DFT results

| Crystal | System | Functional | Remark | Activation energy for migration under hydrostatic strain, volume change -1.5% [eV] | Activation energy for migration under hydrostatic strain, volume change +1.5% [eV] | Minimum hopping barrier among orientations at ε$_{biaxial}$ = -2% in the (001) plane [eV] | Minimum hopping barrier among orientations at ε$_{biaxial}$ = +2% in the (001) plane [eV] | Minimum hopping barrier among orientations at ε = -1% under uniaxial stress σ ∥ [110] [eV] | Minimum hopping barrier among orientations at ε = +1% under uniaxial stress σ ∥ [110] [eV] |
|---|---|---|---|---|---|---|---|---|---|
| bixbyite yttrium oxide | V$_{Y}$-mediated Sc$_{Y}$ diffusion, path: the lowest for long-range travel, charge -3 | r²SCAN | a rival form or path lies close; not checked against measurements | 2.857 | 2.571 | 2.703 | 2.358 | 2.717 | 2.673 |